Computed values

Q: What does RS-DDH give for In substituting for Cd in Cs3CdCl5 (I4/mcm) (1 in 4)?
A: The calculated gap between filled and empty levels is 2.749 eV, the net spin moment of the cell is 1 μB and the largest spin moment on one atom is 0.315 μB.

Task: estimate the TM result for S_Te in rock-salt SnTe (3.7% S doping) (remark: doubtful: the cells may differ in a second way, such as a distortion that only some of them made, so their differences needn't come from the stated change).
Answer: calculated gap between filled and empty levels 0.340 eV